compound, system, functional, remark, result
gas-phase conversion of SiCl(CH₃)₃ to SiBrCl(CH₃)₂ via protonolysis by HBr with release of CH₄, -, CCSD(T)//ωB97X-D3(BJ), "the same calculation in ωB97M-V missed its lab check on activation energies; its basis overbinds saddles with such heavy atoms, so the barrier is probably too low", ΔH‡(298 K) relative to separated reactants on the singlet surface 153.1 kJ mol⁻¹
vapor-phase ligand metathesis of InCl₃ with GeH₄ giving InHCl₂ and GeH₃Cl, -, r2SCAN-D4//ωB97X-D3(BJ), not checked against measurements, ΔH‡(298 K) relative to separated reactants on the singlet surface 73.6 kJ mol⁻¹
the gas-phase oxidative addition RhCl(PF3) + PH3 → RhH(PH2)Cl(PF3), -, r2SCAN-D4//ωB97X-D3(BJ), the same calculation in ωB97M-V missed its lab check on activation energies, H(TS) − H(separated reactants) at 298 K on the triplet (S = 1) surface -75.4 kJ mol⁻¹
the gas-phase reaction Al(CH3CH(CH3)O)(CH3)2 + SiF(OSiH3)3 → Al(CH3CH(CH3)O)(CH3)F + Si(CH3)(OSiH3)3, second reactant: a molecular model of a fluoride; surface modeled: silica, ωB97M-V//ωB97X-D3(BJ), not checked against measurements; a lower saddle may exist, ΔH‡(298 K) relative to separated reactants on the singlet surface 40.0 kJ mol⁻¹
the gas-phase protolysis Pt(CH3)2Cp(OH) + H2O → Pt(CH3)Cp(OH)2 + CH4, -, PW6B95-D3(BJ)//ωB97X-D3(BJ), "the same calculation in ωB97M-V missed its lab check on activation energies; part of the path wasn't followed, so the barrier may be higher", ΔH‡(298 K) relative to separated reactants on the singlet surface 173.4 kJ mol⁻¹
gas-phase ligand exchange AlH(CH3)2 + Si(CH3)3(N(CH3)2) → Al(N(CH3)2)(CH3)2 + SiH(CH3)3, -, ωB97M-V//ωB97X-D3(BJ), not checked against measurements, ΔH‡(298 K) relative to separated reactants on the singlet surface -11.8 kJ mol⁻¹
the gas-phase protolysis NbCl5 + PH3 → Nb(PH2)Cl4 + HCl, -, PBE0-D3(BJ)//ωB97X-D3(BJ), the same calculation in ωB97M-V missed its lab check on activation energies, ΔH‡(298 K) relative to separated reactants on the singlet surface 65.0 kJ mol⁻¹
vapor-phase ligand metathesis of TaBr₅ with GeH₄ giving TaHBr₄ and GeH₃Br, -, ωB97M-V//ωB97X-D3(BJ), not checked against measurements, ΔH‡(298 K) relative to separated reactants on the singlet surface 78.1 kJ mol⁻¹
gas-phase conversion of WO(OH)F₃ to WO(OH)₂F₂ via protonolysis by H₂O with release of HF, -, PW6B95-D3(BJ)//ωB97X-D3(BJ), the same calculation in ωB97M-V missed its lab check on activation energies; the saddle lies below the separated products, ΔH‡(298 K) relative to separated reactants on the singlet surface 4.3 kJ mol⁻¹
the gas-phase abstraction Ru(CH3)Cp(CO)2 + CH3 → Ru(CH2)Cp(CO)2 + CH4, -, r2SCAN-D4//ωB97X-D3(BJ), the same calculation in ωB97M-V missed its lab check on activation energies, H(TS) − H(separated reactants) at 298 K on the doublet (S = 1/2) surface 30.1 kJ mol⁻¹
gas-phase protolysis Ni(CH2CHCH2)Cp + (CH3)2NNH2 → Ni(CH3N(CH3)NH)Cp + CH3CHCH2, -, PW6B95-D3(BJ)//ωB97X-D3(BJ), the same calculation in ωB97M-V missed its lab check on activation energies, ΔH‡(298 K) relative to separated reactants on the singlet surface 75.9 kJ mol⁻¹
the gas-phase oxidative addition Ru(CH2CHCHCH2)(CO)2 + H2O → RuH(CH2CHCHCH2)(OH)(CO)2, -, PW6B95-D3(BJ)//ωB97X-D3(BJ), "the same calculation in ωB97M-V missed its lab check on activation energies; part of the path wasn't followed, so the barrier may be higher", ΔH‡(298 K) relative to separated reactants on the singlet surface 105.9 kJ mol⁻¹
the gas-phase oxidative addition CuCp + CH3OH → CuH(CH3O)Cp, -, r2SCAN-D4//ωB97X-D3(BJ), the same calculation in ωB97M-V missed its lab check on activation energies, ΔH‡(298 K) relative to separated reactants on the singlet surface 0.3 kJ mol⁻¹
oxidative addition Rh(CH₂CHCH₂)(CO)₂(g) + SiHCl₃(g) → RhH(CH₂CHCH₂)(SiCl₃)(CO)₂(g), -, ωB97M-V//ωB97X-D3(BJ), this method missed its lab check on activation energies, ΔH‡(298 K) relative to separated reactants on the singlet surface -1.6 kJ mol⁻¹
Cu(Me-amd)(g) + O(g) → Cu(CH₃NC(CH₂)NCH₃)(g) + OH(g), "Me-amd: N,N'-dimethylacetamidinate", PW6B95-D3(BJ)//ωB97X-D3(BJ), the same calculation in ωB97M-V missed its lab check on activation energies; the saddle lies below the separated products, H(TS) − H(separated reactants) at 298 K on the triplet (S = 1) surface -129.1 kJ mol⁻¹
the gas-phase oxidative addition Rh(Me-amd)(CO) + CH4 → RhH(Me-amd)(CH3)(CO), "Me-amd: N,N'-dimethylacetamidinate", ωB97M-V//ωB97X-D3(BJ), this method missed its lab check on activation energies, ΔH‡(298 K) relative to separated reactants on the singlet surface -11.1 kJ mol⁻¹
gas-phase conversion of Ta(OH)F₄ to Ta(OH)₂F₃ via protonolysis by H₂O with release of HF, -, PW6B95-D3(BJ)//ωB97X-D3(BJ), the same calculation in ωB97M-V missed its lab check on activation energies; the saddle lies below the separated products, ΔH‡(298 K) relative to separated reactants on the singlet surface 10.6 kJ mol⁻¹
the gas-phase silylation Ti(CH3)Cl3 + SiH2Cl2 → Ti(SiHCl2)(CH3)Cl2 + HCl, -, PBE0-D3(BJ)//ωB97X-D3(BJ), not checked against measurements; the saddle lies below the separated products, ΔH‡(298 K) relative to separated reactants on the singlet surface 165.8 kJ mol⁻¹